DFT results

compound & case & theory & remark & n-type Schottky barrier with polarisation pointing away from the interface [eV] & n-type Schottky barrier with polarisation pointing towards the interface [eV] & hole SBH at the interface on the tail side of the polarization vector [eV] & p-type Schottky barrier with polarisation pointing towards the interface [eV] \\
\hline
a shorted capacitor of tetragonal (P4mm) PbTiO3 (001) between SrO-ended SrRuO3(001) electrodes & 17 cation planes thick, ending in TiO2, cubic perovskite SrRuO3 strained to fit the film, abrupt single-domain model, with Zr in place of all the outermost cations at its top interface, polarized away from the top interface & spin-polarized r2SCAN+rVV10 on geometries relaxed without spin & the same calculation in HSE06 missed its lab check; sensitive to spin; carriers spilled into the film in r2SCAN+rVV10, so barriers and fields reflect a pinned band edge, not the interface & 0.79 & -0.32 & 1.18 & 2.29 \\
a shorted capacitor of wurtzite AlN (0001) between Ir(111) electrodes & 8 cation planes thick, fcc Ir strained to fit the film, abrupt single-domain model & HSE06 band edges on the r2SCAN+rVV10 line-up & this method missed its lab check & 3.33 & 3.53 & 2.34 & 2.15 \\
short-circuited Ru(0001)/Pca2_1-Hf$_{0.5}$Zr$_{0.5}$O$_{2}$(111)/Ru(0001) heterostructure & 6 cation planes thick, ordered alloy, hcp Ru strained to fit the film, abrupt single-domain model, polarization counted from cubic fluorite, with Y in place of all the outermost cations and 1/2 O removed for each outermost cation at its top interface, polarized away from the top interface & r2SCAN+rVV10 & the same calculation in HSE06 missed its lab check & 2.54 & 2.00 & 2.04 & 2.58 \\
FE HfO$_{2}$(111) (Pca2_1) between (111)-oriented rhodium plates with no voltage across them & t$_{FE}$ = 6 cation layers, Rh (fcc) strained to the FE, abrupt interfaces, single domain, P referenced to Fm-3m fluorite & TASK on r2SCAN+rVV10 geometries & the same calculation in HSE06 missed its lab check & 2.88 & 2.99 & 2.93 & 2.83 \\